Simulation summary

Task: estimate the r2SCAN result for the (100) surface of Cr3Te4 (space group I-43m) (remark: on (100), nearest to Cr).
Answer: E_a(CO2(g) dissociative adsorption, r2SCAN) 2.53 eV, kinetic barrier to dissociation of surface-bound CO2 with the r2SCAN meta-GGA 2.68 eV and r2SCAN TS energy for CO2 dissociation relative to the gas-phase molecule and clean surface 2.53 eV

Q: What does r2SCAN give for a (010)-oriented BPd5 surface (space group P21/c, monoclinic) (remark: on (010), C next to Pd, O to B)?
A: The E_a(CO2(g) dissociative adsorption, r2SCAN) is 0.39 eV, the kinetic barrier to dissociation of surface-bound CO2 with the r2SCAN meta-GGA is 0.60 eV and the r2SCAN TS energy for CO2 dissociation relative to the gas-phase molecule and clean surface is 0.39 eV.

Q: What does r2SCAN give for the (111) surface of MgCu3 (space group Pm-3m) (remark: on (111), C next to Cu, O to Cu and Mg)?
A: The E_a(CO2(g) dissociative adsorption, r2SCAN) is 0.11 eV, the kinetic barrier to dissociation of surface-bound CO2 with the r2SCAN meta-GGA is 0.94 eV, the r2SCAN TS energy for CO2 dissociation relative to the gas-phase molecule and clean surface is 0.11 eV and the final-state energy for CO2 dissociation onto adjacent sites (r2SCAN) is -0.31 eV.

Task: estimate the r2SCAN result for the (11-20) surface of Pd3B (space group P6322) (remark: on (11−20), next to Pd).
Answer: E_a(CO2(g) dissociative adsorption, r2SCAN) 1.83 eV, kinetic barrier to dissociation of surface-bound CO2 with the r2SCAN meta-GGA 2.05 eV, r2SCAN TS energy for CO2 dissociation relative to the gas-phase molecule and clean surface 1.83 eV and final-state energy for CO2 dissociation onto adjacent sites (r2SCAN) 0.74 eV